cubic GaAs, Ni_i | hybrid DFT (HSE06) (remark: a lower state may be missing; this method missed its lab check on levels) | FWHM at 300 K of the luminescence from electron capture by a centre of charge +1: 0.24 eV
wurtzite AlN in P63mc, C on Al's site | hybrid DFT (HSE06) (remark: a charge may not be stable; this method missed its lab check on levels) | 300 K emission peak width (FWHM) for capture of a VBM hole by the 0 charge state: 0.81 eV
h-BN in P6_3/mmc, No. 194, Zr_B | hybrid DFT (HSE06) (remark: this method missed its lab check on levels) | 300 K emission peak width (FWHM) for capture of a VBM hole by the 0 charge state: 0.59 eV
GaAl7N8 in Cm, Mo on Ga's site, an ordered alloy | hybrid DFT (HSE06) | FWHM at 300 K of the luminescence from electron capture by a centre of charge +2: 0.65 eV
Si2ON2 in Cmc21, Ag on Si's site | hybrid DFT (HSE06) | FWHM at 300 K of the luminescence from electron capture by a centre of charge -1: 0.64 eV
alpha-Al2O3, Ni_i | hybrid DFT (HSE06) (remark: a lower state may be missing; this method missed its lab check on levels) | 300 K emission peak width (FWHM) for capture of a VBM hole by the +1 charge state: 0.88 eV
B-Ta2O5 in C2/c, Ir on Ta's site | hybrid DFT (HSE06) | FWHM at 300 K of the luminescence from electron capture by a centre of charge 0: 0.70 eV
Al7BN8 in Cm, No. 8, C_N, ordered alloy, 2a site coordinated by 1 B and 3 Al at an average distance of 1.83 Å | hybrid DFT (HSE06) (remark: a charge may not be stable; not checked against measurements) | FWHM at 300 K of the luminescence from electron capture by a centre of charge 0: 0.73 eV